crystal; space group; case; functional; remark; calculated band gap [eV]; observed
ordered Sn0.125Si0.375Ge0.5; Pm; -; DFT-HSE06; -; 0.52; -
ordered Cd0.25Mg0.75Se0.25Te0.75; Pmm2; -; DFT-HSE06; -; 2.58; -
Hf3O8Sn; Amm2; -; HSE06@PBE; -; 4.40; -
HfO5W; Pm; uniaxial strain ∥ [100]: +2.25%, transverse dimensions constant; DFT (LDA); -; 0.75; -
CdMg3S3Se3Zn2; P31m; uniaxial [0001] strain of -2.4%; HSE06@PBE; -; 2.90; -
double perovskite AgCl6Rb2Sb; -; -; DFT-r2SCAN; -; 1.57; -
AgPO3; R3m; -; r2SCAN0; -; 4.02; -
HfSSe; C2/m; sheared by +3.6% between the [010] and [100] axes; GW (G0W0@PBE); -; 1.01; -
HfTi2N3; P21/m; -; PBE+SOC; -; 0.00; -
Sn3Si5; Pm; -; DFT-PBE; doubtful: the gap is so narrow that the bands may be crossed or inverted; 0.06; -
MgTe; Fm-3m; at 3 GPa; r2SCAN0; -; 2.15; MgTe (phase not stated) at ambient pressure: band gap 3.49 eV
Ag5In3O4; P2; -; DFT-HSE06; -; 0.00; -
C4HfNbTa2; Cmmm; -; DFT (LDA); -; 0.00; -
Co4Fe; C2/m; uniaxial [100] strain of +3%; SCAN; -; 0.00; -
ordered Mg0.25Zn0.5Hg0.25Se; Pmm2; -; HSE06@PBE; -; 1.51; -
FRb; P63/mmc; -; GW (G0W0@PBE); -; 8.12; FRb (rock salt, Fm-3m): band gap 10.3 eV (mostly low-temperature values)